ε-iron monosilicide, under biaxial strain of -2% in the (111) plane / PBE0 / calculated energy band gap 2.22 eV; vs measured: unstrained FeSi (ε, B20, P213): band gap = 0.06 eV
BaPbTi2O6 [#25], under biaxial strain of +1.5% in the (100) plane / DFT-HSE06 / calculated energy band gap 3.63 eV
HfSi2O6 [#21], +2% strain along the [010] axis, no transverse cell relaxation / HSE06@PBE / calculated energy band gap 6.54 eV
CaCdSnH2 [#156] / HSEsol / calculated energy band gap 0.00 eV